Calculated properties

r2SCAN run on O vacancy near the o-HfO2(100)/a-SiO2 interface, 5.7 Å into the amorphous SiO2 from interface 1, at a site bonded to 2 Si, Fermi level at the VBM of orthorhombic HfO2, against O2 molecules (remark: one site in one model; includes a wider rearrangement of the stack; not checked against measurements) finished: E_f (q = +2) = 2.24 eV, E_f (q = +1) = 4.41 eV
PBEsol run on (101)-oriented alpha-cristobalite SiO2 with 4.9 Q3 Si-OH surface sites per nm², band of the bend of OH bonded to Hf and Si (one mode per cell) at the reacting site after the step Hf-O-H* + SiMe3(NMe2) → Hf-O-SiMe3* + HNMe2 (earlier: HfCl4 binds at O-H and loses Cl as HCl, then H2O replaces the grafted group's Cl with OH, releasing HCl (three times)), supercell cross-section 1.6 nm² (remark: not checked against measurements; another conformer than in r2SCAN+rVV10; a dipole slope is far from the other methods'; the product may have lower forms; rough, from few k-points) finished: sum of the two in-plane components of the infrared intensity per cell = 310 km/mol
r2SCAN run on ZnSe (zinc monoselenide) (F-43m), under [110] uniaxial tensile stress finished: transverse strain perpendicular to the loading direction and to [001] at 15% tensile strain = 0.8 %, transverse strain perpendicular to the loading direction and to [001] at 17.5% tensile strain = 0.9 %, transverse strain perpendicular to the loading direction and to [001] at 20% tensile strain = 1.1 %, transverse strain perpendicular to the loading direction and to [001] at 22.5% tensile strain = 1.2 %, transverse strain perpendicular to the loading direction and to [001] at 25% tensile strain = 1.2 %, transverse strain perpendicular to the loading direction and to [001] at 27.5% tensile strain = 1.2 %
DD-r2SCAN run on hexagonal gallium mononitride, V_{Ga}-F_{i} complex, spin state with total moment 0 μB for defect charge -2 and 1 μB for defect charge -3 (remark: a lower electronic state was found; one charge is never the lowest (negative U); such values missed their lab check) finished: E_opt (vertical), electron photoionization to the conduction band from charge -3 = 3.12 eV, E_em for hole capture at q = -3 (vertical, if radiative) = 0.57 eV